Calculated properties

initially clean RuAl(110) after adsorption of 16.0 Cl atoms per nm², 1.00 nm² cell; r²SCAN+rVV10 (remark: a rebuilt layer, which a real surface needn't reach; from a provisional projection; r2SCAN+rVV10's magnetism here may be an artefact); average Al-Ru back-bond ICOHP after surface modification (unbroken bonds, surface Al with 1 added Cl): -1.85 eV